Computed values

| Compound | Symmetry | System | Theory | Remark | Result |
|---|---|---|---|---|---|
| Ca3(SeO4)(TeO3)2 | P2_1 | at a temperature of 300 K | r2SCAN meta-GGA | - | lattice thermal conductivity along the a axis within a single 100 nm grain 0.53 W/mK; b-axis lattice thermal conductivity of a single 100 nm grain 1.1 W/mK; intragrain lattice thermal conductivity along c for a grain size of 100 nm 0.88 W/mK |
| Ag4TiSe4 | I-42m | - | r²SCAN+rVV10 and r²SCAN | - | Raman shift Δν̃ of the most intense peak 229 cm^-1; strongest Raman peak area as % of total spectral area 49; Raman scattering efficiency of the most intense mode 6200 ×10⁻⁹ per cm per sr; Raman efficiency (total) 13000 ×10⁻⁹ per cm per sr; mean optical dielectric constant 7.85 |
| Mg3Mn2O8 | Cmce | - | r²SCAN+U and HSE06 | - | ε_s 10 |
| AgRhS2 | R-3m | - | r²SCAN with spin–orbit coupling | The undoped crystal's own electrons and holes change the coefficient by 10 μV/K or more up to 10¹⁸ per cm³ at 600 K and up to 10¹⁹ at 900 K, and the second set's often at heavier doping and lower temperature too. Those values, of which some even have their sign reversed, hang on the gap, and on giving electrons and holes the same relaxation time. r2SCAN usually makes a gap too narrow. HSE06 gives these bands a gap of 1.64 eV | intrinsic carrier conc. (T = 600 K) 4.5e+16 per cm³; intrinsic carrier conc. (T = 900 K) 1.6e+18 per cm³ |
| C2H4AgN5O5 | Cc | - | r²SCAN and r²SCAN+rVV10 | - | max. EO coefficient r_ij 5.27 pm/V; (n³r)_max 28.5 pm/V; max. EO figure of merit n³r/ε_r (ε_r parallel to the field) 4.95 pm/V |
| β-SiB3 | - | electron carriers | r²SCAN with spin–orbit coupling | - | maximum S²σ/τ at 300 K 9.0 ×10¹⁰ W/(m K² s); maximum S²σ/τ at 600 K 21 ×10¹⁰ W/(m K² s); maximum S²σ/τ at 900 K 31 ×10¹⁰ W/(m K² s) |
| LiCrBr4 | P2/m | at a temperature of 300 K | r²SCAN+U+rVV10 | - | phonon frequency below which 50% of the heat is carried for a grain size of 100 nm 57 cm^-1; phonon frequency below which 90% of the heat is carried for a grain size of 100 nm 119 cm^-1 |
| skutterudite CoAs3 | - | - | HSE06 with spin–orbit coupling | - | intrinsic carrier conc. (T = 600 K) 2e+17 per cm³; intrinsic carrier conc. (T = 900 K) 2.5e+18 per cm³ |
| Ba3Mn2O8 | R-3m | - | r²SCAN+U | - | Ba-projected mean phonon frequency 95 cm^-1; Mn-projected mean phonon frequency 367 cm^-1; O-projected mean phonon frequency 388 cm^-1 |
| cubic perovskite CsPbCl3 | - | electron carriers | r²SCAN with spin–orbit coupling | - | S at carrier concentration 1e+18 cm⁻³ and T = 600 K -379 uV/K; S at carrier concentration 1e+19 cm⁻³ and T = 600 K -194 uV/K; S at carrier concentration 1e+20 cm⁻³ and T = 600 K -71 uV/K |
| InAl3(BO3)4 | R32 | at 300 K | r2SCAN meta-GGA | - | median phonon mean free path for heat conduction 29 nm; median heat-carrier speed 4.2 km s⁻¹; median heat-carrier lifetime 7.3 ps |
| C10H8AgN3O2 | P2/c | electrons | r²SCAN with spin–orbit coupling | The undoped crystal's own electrons and holes change the coefficient by 10 μV/K or more up to 10¹⁹ per cm³ at 900 K, and the second set's often at heavier doping and lower temperature too. Those values hang on the gap, and on giving electrons and holes the same relaxation time. r2SCAN usually makes a gap too narrow. HSE06 gives these bands a gap of 2.16 eV | S at carrier concentration 1e+18 cm⁻³ and T = 600 K -738 uV/K; S at carrier concentration 1e+19 cm⁻³ and T = 600 K -542 uV/K; S at carrier concentration 1e+20 cm⁻³ and T = 600 K -344 uV/K; S at carrier concentration 1e+21 cm⁻³ and T = 600 K -151 uV/K |
| Ca2Ge | Pnma | electron carriers | HSE06 with spin–orbit coupling | - | S at carrier concentration 1e+18 cm⁻³ and T = 300 K -367 uV/K; S at carrier concentration 1e+19 cm⁻³ and T = 300 K -183 uV/K; S at carrier concentration 1e+20 cm⁻³ and T = 300 K -90 uV/K; S at carrier concentration 1e+21 cm⁻³ and T = 300 K -36 uV/K |
| AgPF6 | Fm-3m | electron carriers | r²SCAN with spin–orbit coupling | - | S at carrier concentration 1e+18 cm⁻³ and T = 300 K -437 uV/K; S at carrier concentration 1e+19 cm⁻³ and T = 300 K -244 uV/K; S at carrier concentration 1e+20 cm⁻³ and T = 300 K -86 uV/K |
| RhPO4 | Imma | electron carriers | r²SCAN with spin–orbit coupling | - | S at carrier concentration 1e+18 cm⁻³ and T = 600 K -729 uV/K; S at carrier concentration 1e+19 cm⁻³ and T = 600 K -531 uV/K; S at carrier concentration 1e+20 cm⁻³ and T = 600 K -332 uV/K; S at carrier concentration 1e+21 cm⁻³ and T = 600 K -133 uV/K |
| Y4N2Se2S | C2/m | holes | HSE06 with spin–orbit coupling | - | maximum S²σ/τ at 600 K for abs(S) ≥ 100 μV/K 21 ×10¹⁰ W/(m K² s) |